Calculated properties

When a two-dimensional (2D) nanosheet of WSTe (space group R3m, no. 160) (1 monolayer) is calculated with r²SCAN+D3(BJ), the hole effective mass (harmonic mean over directions) is 3.166 m₀.

We ran GGA-PBEsol on CaMg5As4 (space group P-3m1, no. 164) and found that its hole effective mass (harmonic mean over directions) is 0.201 m₀, its Hill-averaged shear modulus GH is 30.73 GPa, its Young's modulus E in the Hill approximation is 77.64 GPa, its elastic tensor component C11 is 102.0 GPa and its elastic tensor component C12 is 43.55 GPa.

We ran HSE on AgInSe2O8 (space group C2/m, no. 12) (remark: doubtful) and found that its hole effective mass (harmonic mean over directions) is 3.498 m₀.

We ran MS2 on ordered Ba0.5Sr0.5BiCuS3 (space group Amm2, no. 38) (remark: doubtful) and found that its hole effective mass (harmonic mean over directions) is 1.908 m₀.

We ran r²SCAN on Ba4Na4Se3SF4 (space group I4mm, no. 107) (remark: doubtful) and found that its hole effective mass (harmonic mean over directions) is 1.094 m₀.

We ran GGA-PBEsol on BaAsP2 (space group P-1, no. 2) (remark: doubtful: the gap is so narrow that the bands may be inverted) and found that its hole effective mass (harmonic mean over directions) is 0.483 m₀.

We ran GGA-PBEsol on Pb3SnSe2Te2 (space group Cm, no. 8) (remark: doubtful: the gap is so narrow that the bands may be inverted) and found that its hole effective mass (harmonic mean over directions) is 0.083 m₀.

When a two-dimensional (2D) nanosheet of InBiS (space group C2/m, no. 12) (5 monolayers) is calculated with r²SCAN+D3(BJ)+SOC (remark: doubtful), the hole effective mass (harmonic mean over directions) is 0.182 m₀.

When Hf2SiGeO8 (space group I-4m2) is calculated with r²SCAN, the hole effective mass (harmonic mean over directions) is 2.619 m₀, the Hill-averaged shear modulus GH is 106.6 GPa, the Young's modulus E in the Hill approximation is 277.6 GPa, the elastic tensor component C11 is 427.5 GPa, the elastic tensor component C12 is 84.08 GPa and the elastic tensor component C13 is 154.1 GPa.

When Cs5AuBr4 (space group I4/mmm, no. 139) is calculated with SCAN+rVV10, the hole effective mass (harmonic mean over directions) is 1.089 m₀.

When ordered Hf0.25Zr0.25Ti0.5O2 (space group P2, no. 3) is calculated with GGA-PBEsol, the hole effective mass (harmonic mean over directions) is 1.485 m₀.

We ran v2-sregTM on BaPbCl4 (space group P4/mmm, no. 123) and found that its hole effective mass (harmonic mean over directions) is 1.533 m₀.

We ran r²SCAN on ordered MgTe0.75S0.25 (space group Amm2, no. 38) and found that its hole effective mass (harmonic mean over directions) is 0.556 m₀.

When ordered Sn0.5Ge0.5SSe (space group P21/m, no. 11) is calculated with DFT-LDA (remark: doubtful: the gap is so narrow that the bands may be inverted), the hole effective mass (harmonic mean over directions) is 0.538 m₀.

When a two-dimensional (2D) nanosheet of As2OS2 (space group P1, no. 1) (1 monolayer) is calculated with rVV10, the hole effective mass (harmonic mean over directions) is 1.428 m₀.

We ran r²SCAN+SOC on KLaSSe (space group R3m) and found that its hole effective mass (harmonic mean over directions) is 0.802 m₀.